Simulation summary

formula & symmetry & case & theory & computed minimum direct band gap [eV] \\
\hline
AlBAs2 & P-4m2, no. 115 & ε_biax = -1% in the (100) plane & PBEsol & 0.257 \\